DFT results

Within PET-OMat-S+D3(BJ) (machine-learned potential), Bi replacing Te in S3 Se2 Sn3 Te1 (space group #1) (substituted fraction x = 1/4) is found to have a substitutional energy of 0.34 eV. Within PET-MAD-S 1.6 (machine-learned potential), Mg substituting for Ru (site 2 of 2) in 9R-BaRuO3 (space group R-3m) (1 in 6) is found to have a substitutional energy of -3.21 eV. Within r²SCAN, In substituting for Mg in MgRh2Al (space group P4/mmm) (1 in 8) is found to have a substitutional energy of -0.21 eV. Te replacing Br in a sheet of Br1 Cl1 O2 Sc2 (substituted fraction x = 1/4) was studied in HSE, where its substitutional energy equals 2.77 eV. Within PET-OMat-S (machine-learned potential), Mn replacing Ta in TaS2 (tantalum(IV) sulfide) (space group #166) (substituted fraction x = 1/8) (remark: doubtful: it includes the strain energy of another functional's geometry) is found to have a substitutional energy of 1.53 eV. Hf replacing La (13-fold site) in La3 Zn2 (space group #139) (substituted fraction x = 1/15) was studied in HSE (remark: doubtful: it includes the strain energy of another functional's geometry), where its substitutional energy equals 0.99 eV. P substituting for C in La2Ru2CGe2 (space group C2/m) (1 in 4) was studied in PET-OMat-S (machine-learned potential), where its substitutional energy equals -1.12 eV. Within r²SCAN, Ag replacing Cu in CuBC4N4 (copper(I) tetracyanoborate) (space group #215) (substituted fraction x = 1/4) is found to have a substitutional energy of 1.00 eV. Zn replacing Ga (3-fold site) in Ga3 Mo1 (space group #136) (substituted fraction x = 1/24) was studied in r²SCAN, where its substitutional energy equals 0.84 eV. Pb replacing As in As1 Cu3 S4 (space group #215) (substituted fraction x = 1/4) was studied in PET-MAD-S 1.6 (machine-learned potential), where its substitutional energy equals -0.43 eV. Fe substituting for Al in Pt3Al (space group I4/mcm) (1 in 8) was studied in HSE, where its substitutional energy equals 1.75 eV. Within r²SCAN, Ni replacing Cu in Cu1 Pd4 (space group #139) (substituted fraction x = 1/5) (remark: doubtful: the cells may be in different spin or electronic states, so their differences needn't come from the stated change) is found to have a substitutional energy of 0.00 eV.